Simulation summary

- Rh4Ni5 (I4/mmm): rMS-RPBEl net moment 0.7 μB/atom
- W3Se4 (P6_3/m): r²SCAN+SOC energy of formation -0.1 eV/atom
- InAl4N2P3 (R3m), biaxially strained by +1% in the (0001) plane: HSE06 hybrid DFT calculated smallest direct gap 0.684 eV, energy relative to the unstrained cell 2.371 meV/atom, mean in-plane stress, positive in tension 2.196 GPa
- purple plague (AuAl2) (Fm-3m), biaxially strained by +1% in the (111) plane: MACE-MPA-0 (machine-learned potential) energy relative to the unstrained cell 2.293 meV/atom, mean in-plane stress, positive in tension 1.957 GPa
- Y3Se2S2 (C2/m): r2SCAN meta-GGA density of states within about 0.2 eV of the Fermi level 0.335 states/eV per atom
- In2TeSe, sheet: r2SCAN meta-GGA calculated smallest direct gap 1.575 eV
- Pb6Zn2TeSSe6 (I4mm): r2SCAN meta-GGA density 7.513 g/cm³, mean distance to the nearest neighbour 2.770 Å, lattice constant a 6.114 Å, lattice constant c 23.74 Å, mean distance from the Zn site to its 6 nearest neighbours 2.898 Å
- B8AsP3Sb4 (C2): HSE06 hybrid DFT calculated band gap 1.5 eV